Simulation summary

SevenNet-l3i5 (machine-learned potential) gives rhombohedral BeHg6Se5Te2 in R3m a shear modulus (Hill average) of 12.61 GPa, a Young's modulus (Hill average) of 34.38 GPa, an elastic constant C11 of 60.39 GPa, an elastic constant C12 of 33.07 GPa, an elastic constant C13 of 29.82 GPa and an elastic constant C33 of 71.87 GPa.